DFT results

Compound & Space group & Functional & Result \\
\hline
Ba1 Sb1 Sr1 & P4/nmm & PBEsol & lowest optical-branch frequency at the BZ center (negative for an imaginary mode) -37.98 cm-1 \\
Al5 As5 Ga1 Sb1 & P3m1 & PBEsol & formation enthalpy -0.35 eV atom⁻¹ \\